{"formula": "rutile SnO2", "sg": "No. 136", "case": "Ir replacing Sn (Ir_Sn), charge +2, spin 1/2, about D2h symmetry, nucleus: Ir with 6 O at 1.87 to 1.95 Å, part of the defect and with the most spin", "xc": "HSE", "remark": "transition-metal guests' couplings missed their lab check; much of the isotropic part may be the PAW potential's error; the PAW potential made test molecules' isotropic parts too large; the orbital term is left out, and may be large; the isotropic part lacks core polarization; in a test radical the isotropic part was over 25% off the all-electron value", "isotropic ¹⁹³Ir hyperfine coupling a [MHz]": -88.1}
{"formula": "wurtzite GaN", "sg": "P63mc", "case": "interstitial Ir, charge +2, spin 1/2, about Cs symmetry, nucleus: Ir with 3 N at 1.74 to 2.18 Å and 4 Ga at 2.33 to 2.73 Å, part of the defect and with the most spin", "xc": "DD-PBE0 on HSE06 geometries", "remark": "transition-metal guests' couplings missed their lab check; this charge is never the stable one; much of the isotropic part may be the PAW potential's error; the PAW potential made test molecules' isotropic parts too large; the orbital term is left out, and may be large; the isotropic part lacks core polarization", "isotropic ¹⁹³Ir hyperfine coupling a [MHz]": -17.0}
{"formula": "4H-SiC", "case": "Ir interstitial (Ir_i), 4H polytype, charge 0, spin 1/2, about C1 symmetry, nucleus: Ir with 3 C at 1.93 to 2.15 Å and 5 Si at 2.14 to 2.60 Å, part of the defect, 1.93 Å from the atom with the most spin", "xc": "DD-PBE0 on HSE06 geometries", "remark": "transition-metal guests' couplings missed their lab check; much of the isotropic part may be the PAW potential's error; the PAW potential made test molecules' isotropic parts too large; the orbital term is left out, and may be large; the isotropic part lacks core polarization", "isotropic ¹⁹³Ir hyperfine coupling a [MHz]": -37.3}